Computed values

At the HSE level, cubic Zr2WSn in F-43m shows a calculated band gap of 0.07 eV.

At the r²SCAN+U level, rhombohedral BaMnF6 in R-3m shows a formation energy of -3.29 eV/atom.